First-principles data

r²SCAN+SOC run on intermetallic NbSn (Cmcm, No. 63), (010) surface, t_film = 10.2 Å finished: vacuum work function = 4.57 eV
rMS-RPBEl run on intermetallic Sc2AgGa2 (C2/m, No. 12), (010) surface, t_film = 4.2 Å finished: electronic density of states near the Fermi level (within about 0.2 eV) = 1.043 states/eV per atom
r²SCAN+rVV10 run on intermetallic RuRhCoAl3 (P3m1, No. 156), substitutional iron on the aluminum site (FeAl) (next to 6 Al, 3 Co, 2 Rh and 3 Ru), 1 in every 18 substituted (remark: doubtful: it includes the strain energy of another functional's geometry) finished: substitution energy = 1.41 eV
GGA-PBEsol run on FrVTe2 (C2/c) finished: electronic density of states near the Fermi level (within about 0.2 eV) = 0.632 states/eV per atom, spin polarisation of the electronic states near the Fermi level = -44.17 %, max. atomic spin moment m_s = 0.533 μ_B
HSE12 run on LaIrSn3, (100) film, about 10 Å thick (on the ordered crystal's own axes), with Al for the outermost Sn finished: vacuum work function = 3.97 eV
HSE12s run on strontium zinc oxide Sr2ZnO3 (C2/c, No. 15), (001) surface, t_film = 11.8 Å finished: calculated minimum direct band gap = 3.793 eV
HSE06 run on cesium aluminum selenide CsAlSe2 (C2/c, No. 15), (001) surface, t_film = 5.5 Å finished: calculated energy gap = 3.49 eV
r²SCAN run on YSc2InN (P4/mmm), neutral Y-on-Sc antisite, 30-atom cell finished: electronic density of states near the Fermi level (within about 0.4 eV) = 0.462 states/eV per atom
GGA-PBEsol run on manganese diantimonide (Pa-3, No. 205) (remark: without LO-TO splitting) finished: maximum zone-center phonon frequency (no LO-TO splitting) = 223 cm-1
GGA-PBEsol run on SrB2MnO6 (R-3, No. 148), substitutional sulfur on the oxygen site (SO), 1 in every 24 substituted finished: substitution energy = 3.71 eV
r²SCAN+rVV10 run on Zr2HfS3Se3 (R3, No. 146), sheet, 1L (remark: doubtful: it includes the strain energy of another functional's geometry) finished: enthalpy of formation = -1.65 eV/atom
r²SCAN+D3(BJ) run on ordered In0.25Ga0.75As0.625Sb0.375 (P3m1, No. 156), substitutional germanium on the arsenic site (GeAs) (site 3 of 5), 1 in every 15 substituted (remark: doubtful: it includes the strain energy of another functional's geometry) finished: substitution energy = 0.94 eV
HISS run on Zr4CN3 (P-3m1), (11-20) surface, 6.4 Å film finished: electronic density of states near the Fermi level (within about 0.2 eV) = 0.445 states/eV per atom
GGA-PBEsol run on intermetallic TiTaAl4 (I-4m2, No. 119), substitutional cadmium on the aluminum site (CdAl) (next to 8 Al and 4 Ti), 1 in every 16 substituted finished: electronic density of states near the Fermi level (within about 0.4 eV) = 0.504 states/eV per atom
r²SCAN run on Lu4Te3SO3 (C2, No. 5) (remark: doubtful: the k-mesh, or the interpolation on it, may be too coarse) finished: strong-absorption edge at α = 10 × 10⁴ cm⁻¹ = 1.007 eV, power reflection coefficient at 589 nm = 16.41 %, RI at 589 nm = 2.143, Im(ñ) at 589 nm = 0.614
r²SCAN run on MAX-phase GaTi2N, substitutional lead on the titanium site (PbTi), 1 in every 16 substituted finished: electronic density of states near the Fermi level (within about 0.4 eV) = 0.432 states/eV per atom
GGA-PBEsol run on La5As4Bi (I4/mmm), (110) surface, 6.2 Å film finished: γ_surf = 0.59 J m-2
GGA-PBEsol run on Cd6S2SeTe3 (P3m1, No. 156), neutral tellurium on the sulfur site (TeS) (site 2 of 2), 36-atom cell, chemical potentials of the pure elements finished: E_form = 0.33 eV
HSE06 run on ruthenium iridium sulfide Ru3IrS8 (R-3, No. 148) finished: calculated energy gap = 0.00 eV
PBEsol+SOC run on Tl2MnSiSe4 (I-42m) (remark: not the ground state) finished: magnetic moment = 0.62 μ_B/atom
PET-OMAD-S+D3(BJ) (machine-learned potential) run on Bi3SbS2Te4 (Pm, No. 6) finished: cell volume per atom = 28.4 A^3/atom
GGA-PBEsol run on calcium palladium silicide Ca2Pd6Si (R-3m, No. 166), (0001) surface, t_film = 5.0 Å finished: electronic density of states near the Fermi level (within about 0.2 eV) = 0.250 states/eV per atom
r²SCAN run on intermetallic Pd4AgSn (C2/m, No. 12), (100) surface, t_film = 4.2 Å finished: vacuum work function = 4.51 eV
r²SCAN+rVV10 run on magnesium zinc tin oxide MgZn2Sn5O8 (Pmm2, No. 25) finished: directionally averaged hole effective mass (harmonic mean) = 1.481 m_0, enthalpy of mixing ΔH_mix from the P4mm end members Mg3Sn5O8 and Zn3Sn5O8 = -0.036 meV/atom
HSE06 run on intermetallic Ca2AgIn (Pmma, No. 51), (110) surface, t_film = 9.1 Å finished: electronic density of states near the Fermi level (within about 0.2 eV) = 0.599 states/eV per atom
rVV10 run on ordered SnS1.2Se0.8 (C2/m, No. 12) finished: directionally averaged hole effective mass (harmonic mean) = 0.740 m_0
r²SCAN run on hexagonal niobium disilicide, (0001) surface, t_film = 11.0 Å finished: electronic density of states near the Fermi level (within about 0.2 eV) = 0.714 states/eV per atom
GGA-PBEsol run on InCrS3, neutral In vacancy in a sheet, 20-atom cell (remark: doubtful) finished: vacuum work function = 5.94 eV
HSE06 run on La5SiTe4 (I4/m, No. 87), (100) surface, t_film = 10.0 Å (remark: doubtful) finished: electronic density of states near the Fermi level (within about 0.2 eV) = 0.382 states/eV per atom
r²SCAN run on ordered Al0.5Ga1.5SeSTe (P1, No. 1) finished: calculated energy gap = 2.21 eV
GGA-PBEsol run on TiPo (P63/mmc, No. 194), (11-20) surface, t_film = 3.7 Å finished: vacuum work function = 3.83 eV
r²SCAN+SOC run on ordered Ba0.5Sr0.25Ca0.25 (R3m, No. 160) finished: electronic density of states near the Fermi level (within about 0.2 eV) = 1.321 states/eV per atom, Fermi velocity averaged over the Fermi surface = 2.367 10⁵ m/s